Calculations on the (010) surface of rammelsbergite (NiAs2) (Pnnm) (11.5 Å film) with LDA yield a mean density of states in a window of roughly ±0.2 eV centred on EF of 0.494 states/eV per atom.
With PBEsol, we obtain for the (100) surface plane of RhTe2 (rhodium ditelluride) (Pnnm, orthorhombic) (8.1 Å film) a mean density of states in a window of roughly ±0.2 eV centred on EF of 0.639 states/eV per atom.
Calculations on the L10 NiPd(110) surface (P4/mmm, tetragonal) (9.6 Å film) with PBE yield a mean density of states in a window of roughly ±0.2 eV centred on EF of 1.643 states/eV per atom, a spin polarization P close to the Fermi level of -80.36 % and a largest on-site spin moment of 0.914 μ_B.
With PBE, we obtain for the CrB-type nickel monoboride(001) surface (5.9 Å film) a mean density of states in a window of roughly ±0.2 eV centred on EF of 0.332 states/eV per atom.